1. defect complex of an oxygen vacancy and an added nitrogen atom near the a-Al2O3/a-InGaZn4O7 heterointerface, z = 1.0 Å into amorphous InGaZn4O7, with z = 0 at interface 1: TASK (remark: one site in one model; shallow levels aren't counted; includes a wider rearrangement of the stack) stable charge with the Fermi level at the VBM of amorphous InGaZn4O7 3 e, stable charge with the Fermi level at the CBM of amorphous InGaZn4O7 -1 e
2. V_O complex with 2 N replacing 2 neighboring O, near the a-HfO2/a-InGaZn4O7 interface, z = 0.6 Å into amorphous InGaZn4O7, with z = 0 at interface 1: HSE06 hybrid DFT (remark: one site in one model; shallow levels aren't counted; the defect moves or rebonds away from this site; includes a wider rearrangement of the stack) stable charge with the Fermi level at the VBM of amorphous InGaZn4O7 4 e, stable charge with the Fermi level at the CBM of amorphous InGaZn4O7 0.00 e